Calculated properties

Calculations on SrMg(110) (Pm3̄m)/ZnWO₄(110) (P2/c) with r2SCAN+rVV10 (remark: this method failed a lab check: work of separation) yield an interfacial work of separation of 2.11 J m⁻².

Calculations on F-43m AlP(100) on C2/c Bi2Ti4O11(100) with r2SCAN+rVV10 yield an interfacial work of separation of 1.44 J m⁻², a shortest nearest-neighbour distance across the interface of 1.74 angstrom and an interface dipole of 0.862 eV.

With r2SCAN+rVV10, we obtain for K₂Se₃(110) (Cmc2₁)/RbHoSe₂(0001) (R3̄m) an interfacial work of separation of 0.535 J m⁻², a shortest nearest-neighbour distance across the interface of 3.12 angstrom and an interface dipole of 2.04 eV.

With r2SCAN+rVV10, we obtain for ErNiSb(100) (F4̄3m)/CuPN₂(101) (I4̄2d) an interfacial work of separation of 2.77 J m⁻², a shortest nearest-neighbour distance across the interface of 1.99 angstrom and an interface dipole of -1.27 eV.

With r2SCAN+rVV10, we obtain for MgAs₄(101) (P4₁2₁2)/SrTiO₃(100) (Pm3̄m) an interfacial work of separation of 0.948 J m⁻², a shortest nearest-neighbour distance across the interface of 2.00 angstrom and an interface dipole of 0.631 eV.

Calculations on ZnGeP₂(100) (I4̄2d)/Ta₃N₅(110) (Cmcm) with r2SCAN+rVV10 yield an interfacial work of separation of 1.06 J m⁻², a shortest nearest-neighbour distance across the interface of 1.85 angstrom and an interface dipole of 0.209 eV.

Calculations on Pd(100) (Fm3̄m)/ZnIn₂Te₄(100) (I4̄) with r2SCAN+rVV10 (remark: this method failed a lab check: work of separation) yield an interfacial work of separation of 2.30 J m⁻².

Calculations on Rh(111) (Fm3̄m)/ScB₁₂(111) (Fm3̄m) with r2SCAN+rVV10 yield an interfacial work of separation of 5.82 J m⁻², a shortest nearest-neighbour distance across the interface of 2.16 angstrom and a contact potential difference of -0.781 eV.